Calculated properties

| Compound | Space group | System | Theory | Band gap of the bands used, in HSE06 with spin-orbit coupling [eV] |
|---|---|---|---|---|
| SrMg2P2 | P-3m1 | - | r2SCAN's bands fitted to HSE06's (with spin-orbit coupling) | 2.09 |
| Bi2GeTe4 | R-3m | - | r2SCAN's bands fitted to HSE06's (with spin-orbit coupling) | 0.06 |
| Na6WP4 | P63mc | - | r2SCAN's bands fitted to HSE06's (with spin-orbit coupling) | 1.80 |
| wurtz-stannite Li2CdSnS4 | - | - | r2SCAN's bands fitted to HSE06's (with spin-orbit coupling) | 3.08 |
| wurtzite-derived orthorhombic ZnSnN2 | Pna21 | - | r2SCAN's bands fitted to HSE06's (with spin-orbit coupling) | 1.37 |
| Zn2GeS4 | I-4 | temperature: 300, bands: hse06, carriers: electrons, doping: 19 | r2SCAN's bands fitted to HSE06's (with spin-orbit coupling) | 3.08 |
| Sb2S3 | Pnma | - | r2SCAN's bands fitted to HSE06's (with spin-orbit coupling) | 1.59 |
| Ga2SiTe | I-42d | - | r2SCAN's bands fitted to HSE06's (with spin-orbit coupling) | 1.24 |